compound, system, theory, remark, result
"amorphous Si2N2O with 1.7 NH2, 3.4 OH and 3.4 NH per nm²", "etch step (*N)(*O)2SiF + HF(g) → (*N)(*O)SiF2 + *OH (HF breaking the Si-O back bond), at the Si that starts bonded to F at 1.59, O at 1.62, O at 1.62 and N at 1.70 Å, whose 1.62 Å bond breaks, 1.18 nm² cell", RPBE//r²SCAN+rVV10, "not checked against measurements; its edge-sharing tetrahedra may be unusually reactive; one patch of a glass that a learned potential made; one site of one small amorphous model; the surface is metastable, as it has a lower form", energy of the product state with respect to the non-interacting reactants 0.02 eV
the reaction SiBr3CH3* → SiBr3* + CH3* on Si-terminated HfSi(210) (axes b < c < a), -, RPBE//rev-vdW-DF2, not checked against measurements, ΔEr (each adsorbed species calculated separately) -0.32 eV
reaction Mo(N(CH3)2)4(NH3)* → Mo(N(CH3)2)3(NH3)* + N(CH3)2* on Mo/N-terminated β-Mo2N(001), -, r²SCAN+rVV10//rev-vdW-DF2, this method puts whole depositions too far uphill; may include the slab's own magnetism, ΔEr (each adsorbed species calculated separately) -1.06 eV
LaF3 surface with (0001) orientation, "ligand transfer F* + B(OCH3)3 → OCH3* + BF(OCH3)2, which hands OCH3 to a top La atom (originally bonded to 9 F), 1.33 nm² slab cell", rev-vdW-DF2//r²SCAN+rVV10, not checked against measurements; other bonds change too, reaction energy ΔE = E(separated products) − E(separated reactants) 0.39 eV; desorption energy of the product molecule 0.96 eV
reaction Cu(Me-amd)* → Cu(CH3NC(CH2)NCH3)* + H* on Al/Cu-terminated θ-CuAl2(101), "Me-amd: N,N'-dimethylacetamidinate", optB88-vdW//rev-vdW-DF2, this method puts whole depositions too far uphill, ΔEr (each adsorbed species calculated separately) 0.63 eV
amorphous GeO2, "reaction Ge-O + NH3 → Ge-NH2 + H-O of one molecule with one Ge-O bond, at one 1.76 Å bond picked as typical, with the attacked Ge bonded to O at 1.74, O at 1.75, O at 1.76 and O at 1.77 Å, and the leaving O to 2 Ge at an angle of 126° to the bond", r²SCAN on r²SCAN+rVV10 geometries, the same calculation in r2SCAN+rVV10 missed its lab check on reaction energies; a learned potential made the glass; other bonds change too; the attacked bond doesn't fully break, overall reaction energy from the free gas molecule and guest-free glass to the product (negative if downhill) 0.25 eV
amorphous HfSiO4, "reaction Hf-O + CH3OH → Hf-OCH3 + H-O of one molecule with one Hf-O bond, mean over 3 typical bonds", r²SCAN+rVV10, this method missed its lab check on reaction energies; a learned potential made the glass; the search is unsure in glasses with a metal; at some sites the attacked bond doesn't fully break, overall reaction energy from the free gas molecule and guest-free glass to the product (negative if downhill) 0.61 eV
"hydroxylated ZnO (wurtzite) (0001), 5.6 bridging OH/nm^2", "reaction OH* + NH3 → NH2* + H2O (surface group's replacement), in-plane supercell area 1.08 nm²", HSE06-D3(BJ)//r²SCAN+rVV10, not checked against measurements; the polar slab has an unscreened field; the product isn't quite the equation's, "net reaction energy including product desorption, from separated reactants to separated products 0.34 eV; energy of reaction from isolated reactants to adsorbed products, before any product desorbs -0.78 eV; desorption energy E_des (gaseous product) 1.12 eV"